HSE06 run on HfTi5In6 in Immm finished: DOS near EF (about ±0.4 eV) = 0.517 states/eV per atom
GGA-PBEsol run on Ba2CuO3 in Immm, substitutional Hf impurity at the Ba site, 1 in 10 finished: DOS near EF (about ±0.4 eV) = 0.206 states/eV per atom
GGA-PBEsol run on MgPd2Cu in P4/mmm, substitutional Zn impurity at the Pd site, 1 in 16 finished: DOS near EF (about ±0.4 eV) = 0.327 states/eV per atom
HSE06 run on Mg3Pt4Zn in C2/m, substitutional Hg impurity at the Zn site, 1 in 4 finished: DOS near EF (about ±0.4 eV) = 0.203 states/eV per atom
GGA-PBEsol run on PtPd5As in P4/mmm, neutral Pd vacancy (11-fold site), 28-atom cell finished: DOS near EF (about ±0.4 eV) = 0.850 states/eV per atom
GGA-PBEsol run on La3NiAl5 in P31m, neutral Al vacancy (6-fold site), 27-atom cell finished: DOS near EF (about ±0.4 eV) = 0.693 states/eV per atom
r²SCAN run on Ba4BiSe2 in I41/amd (remark: doubtful: the average over energy may be far from the value at the Fermi level itself, and can even change the other way) finished: DOS near EF (about ±0.4 eV) = 0.648 states/eV per atom
BEEF-vdW run on Hf2Zr2C3O in R-3m, substitutional S impurity at the O site, 1 in 4 finished: DOS near EF (about ±0.4 eV) = 0.308 states/eV per atom
LDA run on La2SbTe3 in P4/nmm, neutral Te vacancy (site 3 of 3), 24-atom cell (remark: doubtful) finished: DOS near EF (about ±0.4 eV) = 0.289 states/eV per atom
GGA-PBEsol run on CuO (copper(II) oxide) in P42/mmc finished: DOS near EF (about ±0.4 eV) = 0.569 states/eV per atom
WC run on CoCuAl2 in Fm-3m finished: DOS near EF (about ±0.4 eV) = 0.522 states/eV per atom
MS0 run on Ga2AlN2P in P63mc finished: DOS near EF (about ±0.4 eV) = 0.042 states/eV per atom
OFR2 run on CaAg4Bi in F-43m finished: DOS near EF (about ±0.4 eV) = 0.342 states/eV per atom
r2SCAN+rVV10 run on TiIrSi in Pnma, substitutional Li impurity at the Ti site, 1 in 8 finished: DOS near EF (about ±0.4 eV) = 0.557 states/eV per atom
GGA-PBEsol run on YNiCuZn in R3m, neutral Ni-on-Y antisite, 32-atom cell finished: DOS near EF (about ±0.4 eV) = 0.589 states/eV per atom
HISS run on CaSb3 in C2/m, neutral interstitial O atom, 32-atom cell (remark: doubtful: the cells may differ in a second way, such as a distortion that only some of them made, so their differences needn't come from the stated change) finished: DOS near EF (about ±0.4 eV) = 0.058 states/eV per atom